At the DFT-r2SCAN level, Na$_3$TeF in Pm-3m (+3.6% uniaxial strain along [111]) shows a static k value of 10.2.
At the r2SCAN+D3(BJ)-ATM level, CuGaC$_4$P$_4$ in P-43m shows a static k value of 4.1.
According to DFT-PBEsol, FrRbNa$_2$OBr$_2$ in I4mm has a static k value of 7.4.
At the DFT-PBEsol level, Ba$_2$CdAl$_2$O$_6$ in C2/m shows a static k value of 25.0.